First-principles data

compound	system	method	remark	nearest-neighbor Mo-Ir distance (shortest) [Å]	Q$_{Bader}$ of solute Mo [e]	dilation normal to the GB plane relative to the clean GB [Å]
Mo at the symmetric Σ11 (113)[1$\bar{1}$0] tilt GB in face-centered cubic Ir	taking the place of iridium atoms, 2.72 solute atoms per square nanometre	r2SCAN	the solute's site lies off the boundary plane	2.64	1.23	0.01